1. La(H₂PO₂)₃·H₂O (P1̄): r2SCAN and r2SCAN+rVV10 electronic permittivity 2.68, ionic permittivity 3.26, refractive index 1.64, birefringence 0.034, reflectance below the gap 0.058, electronic polarisability 18.6 Å³ per formula unit
2. Cs2 Pd3 Se4 (Fmmm): r2SCAN and r2SCAN+rVV10 electronic permittivity 6.82, ionic permittivity 2.42, refractive index 2.61, birefringence 0.508, reflectance below the gap 0.199, electronic polarisability 40.0 Å³ per formula unit
3. Ba1 P3 (C2/m): HSE06 electronic permittivity 8.25, refractive index 2.87, birefringence 0.282, reflectance below the gap 0.234, electronic polarisability 16.6 Å³ per formula unit
4. PbFe2(AsO4)2(OH)2 (C2/m): HSE06 electronic permittivity 3.94, refractive index 1.99, birefringence 0.098, reflectance below the gap 0.109, electronic polarisability 23.4 Å³ per formula unit; vs lab value: PbFe2(AsO4)2(OH)2 (carminite, Cccm): refractive index 2.06 (at 589 nm, greatest principal value, natural mineral, Cornwall), size of the birefringence 0.01 (single crystal, at 589 nm)
5. Ga2 Se4 Te1 (I4/m): r2SCAN and r2SCAN+rVV10 electronic permittivity 9.12, ionic permittivity 9.04, refractive index 3.02, birefringence 0.504, reflectance below the gap 0.253, electronic polarisability 31.5 Å³ per formula unit
6. aluminium orthovanadate (AlVO₄) (C2/m): HSE06 electronic permittivity 4.34, refractive index 2.08, birefringence 0.234, reflectance below the gap 0.123, electronic polarisability 8.01 Å³ per formula unit
7. Ba3Lu2O6 (I4/mmm): HSE06 electronic permittivity 3.66, refractive index 1.91, birefringence 0.044, reflectance below the gap 0.098, electronic polarisability 22.2 Å³ per formula unit
8. trisilver phosphate (Ag₃PO₄) (Pmn2₁): r2SCAN electronic permittivity 4.03, ionic permittivity 6.43, refractive index 2.01, birefringence 0.040, reflectance below the gap 0.112, electronic polarisability 13.5 Å³ per formula unit; vs lab value: Ag3PO4 (cubic H2_1, P-43n): refractive index 1.975 (at 589 nm)